DFT results

We ran rev-vdW-DF2 on H2O* → OH* + H* on Mo(110) precovered with 12.5 CO/nm² (1.12 nm² cell) (remark: this method missed its lab check on clean surfaces' barriers; any barrier to entering the layer is left out) and found that its transition-state level on the energy profile, with the gas-phase reactant as zero is 0.17 eV.

When the elementary step CH3CH(CH3)OH* → CH3C(CH3)OH* + H* on Rh(111) precovered with 1.9 cyclopentadienyl groups per nm² (1.57 nm² cell) is calculated with optB88-vdW//rev-vdW-DF2 (remark: the same calculation in rev-vdW-DF2 missed its lab check on clean surfaces' barriers; any barrier to entering the layer is left out), the transition-state level on the energy profile, with the gas-phase reactant as zero is 0.06 eV.

We ran rev-vdW-DF2 on N2H4* → NH2NH* + H* on acac-precovered Ru(10-15) (1.8 acac/nm²) (1.69 nm² cell, acac: acetylacetonate) (remark: this method missed its lab check on clean surfaces' barriers; any barrier to entering the layer is left out) and found that its transition-state level on the energy profile, with the gas-phase reactant as zero is -1.69 eV.

When the reaction SiH3N(CH3)2* → N(CH3)2* + SiH3* on Ni/Si-terminated NiSi(111) precovered with 3.5 N(CH3)2 per nm² (1.16 nm² cell) is calculated with optB88-vdW//rev-vdW-DF2 (remark: the same calculation in rev-vdW-DF2 missed its lab check on clean surfaces' barriers; the barrier may be far too high, as the path may not begin at the reactant's lowest pose; the layer rearranges into a higher form than its reference, and a lower one may exist; getting through the layer probably has a higher barrier), the transition-state level on the energy profile, with the gas-phase reactant as zero is 0.47 eV.

We ran RPBE//rev-vdW-DF2 on Ti(CH3)Cl3(ads) → Ti(CH2)Cl3(ads) + H(ads) on Si-terminated C54-TiSi2(111), H-precovered at 17.6 nm⁻² (1.36 nm² cell) (remark: the layer has a lower arrangement that the search missed; the surface itself rearranges; the layer rearranges into a higher form than its reference, and a lower one may exist; the search may have missed a lower arrangement of the layer; may include a further rebuilding of the surface) and found that its transition-state level on the energy profile, with the gas-phase reactant as zero is 2.82 eV.

When the reaction Ni(CH2CHCH2)(Cp)* → Ni(CH2CHCH2)* + (Cp)* on Si-terminated NiSi2(111) precovered with 5.2 I per nm² (1.15 nm² cell) is calculated with r2SCAN+rVV10//rev-vdW-DF2 (remark: the same calculation in rev-vdW-DF2 missed its lab check on clean surfaces' barriers; any barrier to entering the layer is left out; DFT didn't follow the whole path), the transition-state level on the energy profile, with the gas-phase reactant as zero is -0.22 eV.

When TaI5* → TaI4* + I* on the Si-terminated TaSi2(10-12) surface with 6.5 CH3/nm² preadsorbed (1.53 nm² cell) is calculated with optB88-vdW//rev-vdW-DF2 (remark: the same calculation in rev-vdW-DF2 missed its lab check on clean surfaces' barriers; the surface itself rearranges; any barrier to entering the layer is left out), the transition-state level on the energy profile, with the gas-phase reactant as zero is -0.89 eV.

We ran RPBE//rev-vdW-DF2 on the reaction Mo((CH3)3CN)2(N(CH3)2)2* → Mo((CH3)3CN)2(N(CH3)2)* + N(CH3)2* on Si-terminated tetragonal MoSi2(112) precovered with 4.8 Cl per nm² (1.65 nm² cell) (remark: the surface itself rearranges; the layer rearranges into a higher form than its reference, and a lower one may exist; any barrier to entering the layer is left out) and found that its transition-state level on the energy profile, with the gas-phase reactant as zero is 4.22 eV.

When the elementary step NH3* → NH2* + H* on Ir(111) precovered with 1.9 cyclopentadienyl groups per nm² (1.61 nm² cell) is calculated with rev-vdW-DF2 (remark: this method missed its lab check on clean surfaces' barriers; the layer has a lower arrangement that the search missed; any barrier to entering the layer is left out), the transition-state level on the energy profile, with the gas-phase reactant as zero is 0.19 eV.

We ran RPBE//rev-vdW-DF2 on the reaction Al(CH3CH(CH2)CH3)2(Me-amd)* → Al(CH3CH(CH2)CH3)2* + Me-amd* on Al/Cu-terminated θ-CuAl2(101) (Me-amd: N,N'-dimethylacetamidinate) and found that its transition-state level on the energy profile, with the gas-phase reactant as zero is 0.59 eV.

When the surface dissociation step SiCl2I2* + * → SiCl2I* + I* on Si/Ti-terminated Ti5Si3(0001) is calculated with r2SCAN+rVV10//rev-vdW-DF2 (remark: the same calculation in rev-vdW-DF2 missed its lab check; run without spin, with rev-vdW-DF2's change with spin added; the program warned about an electronic state; it probably has a faster way to split; a reactant or product has no intact minimum), the transition-state level on the energy profile, with the gas-phase reactant as zero is -2.86 eV.

When the reaction AlH(CH3)2* → AlH(CH3)* + CH3* on Al-terminated RuAl(100) precovered with 2.5 (EtCp) per nm² (1.61 nm² cell) is calculated with r2SCAN+rVV10//rev-vdW-DF2 (remark: the same calculation in rev-vdW-DF2 missed its lab check on clean surfaces' barriers; the barrier may be too high, as the path starts above the reactants' lowest state; the layer rearranges into a higher form than its reference, and a lower one may exist; the search may have missed a lower arrangement of the layer; the barrier may be too low, as DFT didn't follow the whole path), the transition-state level on the energy profile, with the gas-phase reactant as zero is 0.55 eV.

When the reaction TiCpCl3* → Ti(cyclo[CCHCHCHCH])Cl3* + H* on Al-terminated Al3Ti(110) precovered with 17.1 Al per nm² (1.4 nm² cell) is calculated with RPBE//rev-vdW-DF2 (remark: the surface itself rearranges; the barrier may be too low, as DFT didn't follow the whole path; DFT didn't follow the whole path), the transition-state level on the energy profile, with the gas-phase reactant as zero is 1.38 eV and the ΔΔE_TS (covered − clean, each vs. gas phase) is -0.20 eV.

When the reaction Ni(tmeda)Cl2* → NiCl2* + tmeda* on Al/Ni-terminated NiAl(110) precovered with 6.1 Cl per nm² (1.64 nm² cell, tmeda: tetramethylethylenediamine) is calculated with optB88-vdW//rev-vdW-DF2 (remark: the same calculation in rev-vdW-DF2 missed its lab check on clean surfaces' barriers; the barrier may be too high, as the path starts above the reactants' lowest state; the search may have missed a lower arrangement of the layer; the path may rise further; any barrier to entering the layer is left out; only an estimate, as no saddle converged), the transition-state level on the energy profile, with the gas-phase reactant as zero is -1.32 eV.

When the reaction Al(C2H5)3* → Al(C2H5)2* + C2H5* on Al/Rh-terminated RhAl(110) precovered with 15.8 Rh per nm² (1.01 nm² cell) is calculated with RPBE//rev-vdW-DF2, the transition-state level on the energy profile, with the gas-phase reactant as zero is -1.13 eV and the ΔΔE_TS (covered − clean, each vs. gas phase) is -1.33 eV.

When Rh(CH2CHCH2)(CO)2* → Rh(CH2CHCH)(CO)2* + H* on Si-terminated RhSi(011) (MnP type, b < a < c) with 7.6 I nm⁻² preadsorbed (1.58 nm² cell) is calculated with optB88-vdW//rev-vdW-DF2 (remark: the same calculation in rev-vdW-DF2 missed its lab check on clean surfaces' barriers; the layer rearranges into a higher form than its reference, and a lower one may exist; only an estimate, as no saddle converged), the transition-state level on the energy profile, with the gas-phase reactant as zero is 2.38 eV.